Simulation summary

Formula & Space group & System & Theory & Remark & E_vac − E_VBM [eV] \\
\hline
trigonal Ca3TeSe2 & P-3m1 & (01-12) surface plane & r2SCAN+rVV10 & - & 4.60 \\
tetragonal SrMgCl4 & I4_1/a & (001) surface plane & r2SCAN+rVV10 & - & 8.03 \\
cubic SrO & Pm-3m & (221) surface plane & r2SCAN & - & 2.70 \\
tetragonal BeSiAs2 & P-4m2 & (112) surface plane & r2SCAN & - & 5.39 \\
triclinic Sc4Zr3O12 & P-1 & (112) surface plane & r2SCAN & - & 6.72 \\
tetragonal Sc2Si2O7 & P4_32_12 & (101) surface plane & r2SCAN & - & 7.33 \\
ZrOSe & P4/nmm & (001) surface & r2SCAN & - & 6.50 \\
monoclinic ordered Zr0.5Ti0.5O2 & P2/c & (11-1) surface plane & r2SCAN+rVV10 & - & 7.52 \\
Cu6TaO8 & I422 & (112) surface & r2SCAN & - & 5.57 \\
monoclinic ZnTiV2O8 & C2/m & (10-1) surface plane & r2SCAN & - & 8.11 \\
monoclinic Ga2S3 & Cc & (010) surface plane & r2SCAN & - & 6.16 \\
monoclinic Al2Si2O7 & C2/m & (110) surface plane & r2SCAN & - & 8.22 \\
orthorhombic Ca4Hf3O10 & Pbca & (001) surface plane & r2SCAN & - & 4.88 \\
Mg3Se2S & C2 & (10-2) surface & r2SCAN+rVV10 & - & 6.39 \\
Ag3NbS4 & P-43m & (100) surface & r2SCAN+rVV10 & - & 4.67 \\
CaCdO2 & I41/amd & (100) surface & r2SCAN & - & 4.58 \\
monoclinic Pb2Ta2O7 & P2/c & (100) surface plane & r2SCAN & - & 5.18 \\
Ti4V2O9 & P-3c1 & (01-12) surface & r2SCAN & - & 3.14 \\
orthorhombic CuMgO2 & Cmme & (201) surface plane & r2SCAN+U+rVV10 & - & 5.00 \\
tetragonal GaSbO4 & I4_1md & (100) surface plane & r2SCAN & - & 8.05 \\
CuGeO3 & P-62m & (10-10) surface & r2SCAN+U+rVV10 & - & 7.44 \\
orthorhombic BaMgCdTe3 & Cmcm & (001) surface plane & r2SCAN & - & 5.28 \\
monoclinic NaRhSi2O6 & C2/c & (11-1) surface plane & r2SCAN & - & 5.82 \\
trigonal BaSr2As2 & P-3m1 & (01-11) surface plane & r2SCAN & - & 3.12 \\
tetragonal RbZnH2 & P4/mbm & (111) surface plane & r2SCAN+rVV10 & - & 2.64 \\
orthorhombic Ca2LaGeS4Cl3 & Cmc2_1 & (110) surface plane & r2SCAN & - & 6.56 \\
orthorhombic ordered In0.5Ga0.5F2 & Pnma & (010) surface plane & r2SCAN & - & 5.71 \\
rhombohedral Zr8ON10 & R-3m & (0001) surface plane & r2SCAN & - & 5.90 \\
orthorhombic BiIn2O3F3 & P2_12_12 & (001) surface plane & r2SCAN+rVV10 & - & 6.80 \\
monoclinic CuO2 & P2_1/c & (100) surface plane & r2SCAN+U+rVV10 & - & 5.54 \\
orthorhombic BaTm2O4 & Pnma & (001) surface plane & r2SCAN & 4f levels left out & 4.87 \\
KBaScWO6 & P42/mmc & (001) surface & r2SCAN & - & 4.33 \\